First-principles data

| Crystal | System | Theory | Remark | Result |
|---|---|---|---|---|
| gas-phase reaction Cu2I2 → 2 CuI | - | ωB97M-V//PBE0-D3(BJ) | not checked against measurements | dissociation enthalpy at 298 K 223.0 kJ/mol |
| In-Ga-O in the amorphous phase (In:Ga at. ratio 2:1) | O atom (bonded to 1 In and 2 Ga; 3.31 Å from the defect) at an O vacancy (charge +2; the missing O was bonded to 2 In and 2 Ga; nearest metals Ga at 2.2 Å, In at 2.6 Å, In at 2.7 Å, Ga at 2.7 Å and Ga at 3.4 Å) | HSE06 on r2SCAN geometries | such values missed their lab check; a learned potential made the glass | quadrupole coupling C_Q of ¹⁷O 4.23 MHz |
| O-vacancy defect near the interface of an amorphous Al2O3 film on amorphous InGa3Zn2O8 | 0.7 Å into the amorphous Al2O3 from interface 1, total charge +2, reaction: H in the O vacancy + H on a nearby anion → the vacancy + H2 | HSE06 | one path at one site in one model; not checked against measurements | forward barrier 0.86 eV; reverse barrier 0.54 eV; reaction energy (final less initial state) 0.31 eV |
| Sr-doped monoclinic ZrO2 (P21/c) with Sr on 9.38% of cation sites and charge-compensating vacancies on 4.69% of O sites | unstressed, disorder represented by a single Zr29Sr3O61 quasirandom cell | r2SCAN+rVV10 | - | mean Bader charge of Sr 1.59 e; mean Bader charge of Zr 2.67 e; mean Bader charge of O -1.35 e |
| pristine Cu(111) | RuO4 adsorbed on a full inhibitor layer of ethanol (bound by EtOH → C2H5O* + ½ H2; 4.7 per nm²), supercell area of 1.48 nm² | r2SCAN+rVV10 | not checked against measurements; the inhibitors move aside, over an unknown barrier | molecular adsorption energy (negative if bound) -3.35 eV |
| SiO2 on a 4H-SiC(11-20) substrate | Si atom (bonded to 4 C at 1.88 to 1.89 Å; 6.9 Å into the 4H-SiC from the interface) in a stack | PBEsol ΔSCF on HSE06 geometries | atoms' shifts narrowly missed their lab check; one small model of the interface; the frozen core made Si's shifts 12% too large in test molecules | core-level Si 2p binding-energy shift (relative to the mean line inside the 4H-SiC) 0.01 eV; initial-state part of the Si 2p shift (relative to the mean line inside the 4H-SiC) 0.01 eV; final-state (screening) part of the Si 2p shift (relative to the mean line inside the 4H-SiC) 0.00 eV |
| pristine Co(0001) | tetrakis(dimethylamido)hafnium adsorbed on a full inhibitor layer of bis(dimethylamino)dimethylsilane (bound by SiMe2(NMe2)2 → SiC6H17N2* + ½ H2; 0.7 per nm²), supercell area of 1.47 nm² | optB88-vdW//r2SCAN+rVV10 | not checked against measurements; the inhibitors move aside, over an unknown barrier | molecular adsorption energy (negative if bound) -1.92 eV |
| COOH* on Ru(0001) with C5H5 preadsorbed at 1.9 nm⁻² | A = 1.59 nm² | r2SCAN+rVV10//rev-vdW-DF2 | the same calculation in rev-vdW-DF2 missed its lab check on clean surfaces; the clean surface's cell may differ in width | change in adsorption energy from the clean surface (positive if weaker) -0.10 eV |